First-principles data

BGd5O13Si2 (Pm) by r2SCAN => formation enthalpy -3.5 eV/atom
niobium carbide (Nb2C) (Pnma), (011) slab by r2SCAN => meta-GGA (r2SCAN) adsorption energy for *H -1.29 eV, meta-GGA (r2SCAN) adsorption energy for *Cl -2.78 eV, hydrogen adsorption energy minus chlorine adsorption energy with the r2SCAN meta-GGA functional 1.49 eV
potassium gold telluride (K3AuTe) (Cmcm) by r2SCAN => calculated band gap 2.0 eV
Ba2TaO5 (Pnma) by r2SCAN (remark: the magnetic order is undecided) => magnetic moment 0.1 μ_B/atom
tantalum manganese silicide (TaMnSi) (P-62m), (131) slab by r2SCAN => r²SCAN adsorption energy E_ads of molecularly adsorbed H2 -0.68 eV
Ag2GeMgO4 (I-4) by HSE06 => calculated band gap 2.0 eV
calcium chromium oxide (CaCrO3) (Pnma) by r2SCAN => formation enthalpy -2.7 eV/atom
Be3N2 (Ia-3) by r²SCAN+rVV10 => magnetic moment 0.0 μ_B/atom
Ca-Rh-Zn compound CaRhZn2 (Pnma) by r2SCAN => ρ 6.05 g/cm3, signed distance to the hull of all other phases (positive above) 25 meV per atom, cohesive energy per atom 3.08 eV/atom, Fermi-level density of states 0.42 per eV per atom
radium tungsten oxide (Ra2WO5) (Pnma) by r²SCAN+rVV10 => magnetic moment 0.0 μ_B/atom
zirconium tantalum nitride (ZrTaN) (P4/nmm), (001) slab by RPBE => E_ads(O) from RPBE -0.01 eV, CO adsorption energy (RPBE) -0.63 eV, E_ads(O) − E_ads(CO) (RPBE) 0.61 eV
AlAsO4 (I-4), (100) surface by band alignment in G0W0 (on r²SCAN's bands) => ionization energy (G0W0) 12.67 eV, electron affinity χ of the lowest-energy surface from G_0W_0 4.18 eV
B2Fe5Si (I4/mcm), Cl_i by r2SCAN => Eb of one added Cl atom -4.91 eV, relaxation volume of one Cl interstitial 17.5 Å3, difference in total cell magnetic moment (with minus without one interstitial Cl atom) -0.52 μ_B
vanadium selenide (VSe2) (P63/mmc), scheme: MBD-FI, parts: layers by HSE06 without dispersion (on r²SCAN+rVV10's structures) => HSE06 exfoliation energy without dispersion correction -4.5 meV Å⁻²
scandium sulfide (Sc6S5) (C2/m), (131) slab by r2SCAN => work function 2.8 eV
erbium cobalt silicide (Er2Co3Si5) (C2/c) by r2SCAN => formation enthalpy -0.7 eV/atom
LiO6TaTe (R3) by HSE06 => magnetic moment 0.0 μ_B/atom
rock-salt OSc by r²SCAN+rVV10 => ρ 4.65 g/cm3, cohesive energy per atom 6.72 eV/atom, Fermi-level density of states 0.446 per eV per atom
Gd2Ti2O7 (Fd-3m) by HSE06 (on a learned potential's structures, which DFT didn't relax again where its forces were small, with any size correction from that potential's own relaxations, and in HSE06's lattice) => HSE06 migration barrier of interstitial Cu along the lowest-energy path 1.417 eV
Y-Co-Al compound Y2Co2Al (Immm) by PBEsol => atomic volume 18 Å^3/atom
Sr4Pd5Zn3 (P-6m2), interstitial He by r2SCAN => Eb of one added He atom -1.16 eV, relaxation volume of one He interstitial 5.7 Å3, difference in total cell magnetic moment (with minus without one interstitial He atom) 0.00 μ_B
CaNiO6Si2 (C2/c), (13-1) slab by r²SCAN+U => surface energy 1.1 J m⁻²
AgGaTeSe (I212121) by HSE06+D3 => magnetic moment 0.0 μ_B/atom
yttrium indium telluride (YIn2Te4) (R-3m) by r2SCAN => ρ 5.34 g/cm3, signed distance to the hull of all other phases (positive above) 92 meV per atom, cohesive energy per atom 3.39 eV/atom, Fermi-level density of states 0.52 per eV per atom
Dion–Jacobson phase CsNb3O10Sr2 by r2SCAN => G-modulus 54 GPa, E 137 GPa
Sr-Mg-Al compound Sr4Mg3Al5 (P63/mmc) by r²SCAN+rVV10 => atomic volume 26 Å^3/atom
AlHf3N2 (P63/mmc), (10-12) surface by r2SCAN => surface energy 2.0 J m⁻²
HfZr4N (C2/c) by r2SCAN => formation enthalpy -0.7 eV/atom
iron cobalt germanide (Fe5Co4Ge) (R-3m) by r2SCAN => Wulff-shape surface energy Σγ_hkl A_hkl/ΣA_hkl 2.48 J m⁻², ECS flatness 1.08, crystal elongation from the Wulff construction 1, degree of sphericity of the equilibrium crystal habit 0.96, energy of formation of a 5 nm nanocrystal 0.040 eV/atom
Cs2Se4Si (C2/m) by r2SCAN => magnetic moment 0.0 μ_B/atom
CuAlSnS4 (Imma) by the study of doping limits (r²SCAN+rVV10, against HSE06's band edges) => n-type dopability limit below the conduction-band minimum (CBM) -0.06 eV, EF − EV at the p-type doping limit 0.53 eV
calcium hafnium oxide (Ca2HfO4) (Pbam), neutral V_O, O-rich growth conditions by r2SCAN => formation enthalpy 7.0 eV